{"formula": "Ca2NI", "sg": "R-3m", "case": "[11-20] axis strained uniaxially by -1%", "xc": "HSE06@PBE", "calculated smallest direct gap [eV]": 3.538}
{"formula": "GeSSe", "case": "sheet", "xc": "PBE", "remark": "doubtful: the gap is so narrow that the bands may be crossed or inverted", "calculated smallest direct gap [eV]": 0.697}